PET-OMat-S (machine-learned potential) predicts that Pb₃Zn₃S₂Se₄ (P4mm) has a V/N of 25.1 Å3/atom. GFN1-xTB (tight binding) predicts that Be4Se3S (P-43m) has a lowest Γ-point phonon frequency excluding acoustic modes (imaginary reported as negative) of 166.7 cm-1.